BaGeP3 (space group Cmcm, no. 63) by DFT-r2SCAN => density 3.80 g/cm³, cohesive energy 3.78 eV/atom